First-principles data

According to DD-r²SCAN + one-dimensional multiphonon theory with HSE06 coupling, Ba on Hf's site next to a vacancy of O in monoclinic HfO2 (P21/c) (on the O site with 3 Hf neighbours at a mean 2.08 Å, net spin 0 μB at charge -2 and 1 μB at charge -3) (remark: a lower electronic state was found; such values missed their lab check badly, and real capture can be far faster) has a direct MPE electron capture cross section at room temperature (initial charge -2) of 2.3e-18 cm².